Simulation summary

Mg3Pd2Zn (P4/mmm) by r2SCAN => average Bader charge of Mg 1.57 e, average Bader charge of Pd -1.74 e, average Bader charge of Zn -1.24 e
ReCdO4Cl (C2/m, No. 12) by r2SCAN => average Bader charge of Cd 1.39 e, average Bader charge of Re 2.97 e, average Bader charge of O -0.94 e, average Bader charge of Cl -0.61 e
K3CuNi2F9 (C2/m) by r²SCAN+U => average Bader charge of K 0.90 e, average Bader charge of Cu 1.45 e, average Bader charge of Ni 1.49 e, average Bader charge of F -0.79 e
CsSi3As3 (Pbam) by r²SCAN+rVV10 => average Bader charge of Cs 0.76 e, average Bader charge of Si 0.80 e, average Bader charge of As -1.06 e
chalcopyrite SnZnP2 (I-42d, No. 122) by r2SCAN => average Bader charge of Zn 0.67 e, average Bader charge of Sn 1.04 e, average Bader charge of P -0.85 e
Nd4Si2O7Se3 (I41/amd, No. 141) by r2SCAN => average Bader charge of Nd 2.11 e, average Bader charge of Si 3.31 e, average Bader charge of O -1.61 e, average Bader charge of Se -1.26 e
PdCdCuO4 (Imma, No. 74) by r²SCAN+U => average Bader charge of Cu 1.22 e, average Bader charge of Cd 1.28 e, average Bader charge of Pd 1.50 e, average Bader charge of O -1.00 e
Rb2TeS2 (Cmc21, No. 36) by r²SCAN+rVV10 => average Bader charge of Rb 0.80 e, average Bader charge of Te 0.38 e, average Bader charge of S -0.99 e
RhDyGe2 (Immm, No. 71) by r2SCAN => average Bader charge of Dy 1.63 e, average Bader charge of Rh -1.03 e, average Bader charge of Ge -0.30 e
Nb3CS3 (P21/m, No. 11) by r2SCAN => average Bader charge of Nb 1.65 e, average Bader charge of C -1.91 e, average Bader charge of S -1.01 e
Ti4LaSe8 (R-3m, No. 166) by r2SCAN => average Bader charge of La 1.87 e, average Bader charge of Ti 1.65 e, average Bader charge of Se -1.06 e
FeNiSe4 (C2/m, No. 12) by r²SCAN+rVV10 => average Bader charge of Ni 0.49 e, average Bader charge of Fe 0.80 e, average Bader charge of Se -0.32 e
Rh2SrAs2 (I4/mmm, No. 139) by r2SCAN => average Bader charge of Sr 1.43 e, average Bader charge of Rh -0.29 e, average Bader charge of As -0.42 e
AuAgY (Cmcm, No. 63) by r2SCAN => average Bader charge of Y 1.75 e, average Bader charge of Ag -0.55 e, average Bader charge of Au -1.20 e
Au3BaSi (R3m, No. 160) by r2SCAN => average Bader charge of Ba 1.40 e, average Bader charge of Au -0.78 e, average Bader charge of Si 0.95 e
KGaSe2O6 (Pnma, No. 62) by r2SCAN => average Bader charge of K 0.89 e, average Bader charge of Ga 2.05 e, average Bader charge of Se 2.04 e, average Bader charge of O -1.17 e
AlZnPd2Sr (I-4m2, No. 119) by r2SCAN => average Bader charge of Sr 1.40 e, average Bader charge of Pd -1.53 e, average Bader charge of Zn 0.19 e, average Bader charge of Al 1.46 e
NiPdAl (P4/nmm) by r2SCAN => average Bader charge of Ni -0.86 e, average Bader charge of Pd -1.06 e, average Bader charge of Al 1.92 e
CsK2TaO4 (I-42m) by r2SCAN => average Bader charge of Cs 0.86 e, average Bader charge of K 0.85 e, average Bader charge of Ta 2.73 e, average Bader charge of O -1.32 e
Ga2Pt2Hf (Pmmn, No. 59) by r2SCAN => average Bader charge of Hf 1.88 e, average Bader charge of Pt -1.46 e, average Bader charge of Ga 0.52 e
Pd2Mg (I4/mmm, No. 139) by r2SCAN => average Bader charge of Mg 1.59 e, average Bader charge of Pd -0.79 e
FeRb4TeCl12 (P4/mmm, No. 123) by r²SCAN+U+rVV10 => average Bader charge of Rb 0.88 e, average Bader charge of Fe 1.68 e, average Bader charge of Te 1.95 e, average Bader charge of Cl -0.59 e
Mg2PdAl (P63/mmc) by r2SCAN => average Bader charge of Mg 1.50 e, average Bader charge of Pd -3.91 e, average Bader charge of Al 0.92 e
Ce2Ir3Si5 (Ibam) by r2SCAN => average Bader charge of Ce 1.57 e, average Bader charge of Ir -1.82 e, average Bader charge of Si 0.46 e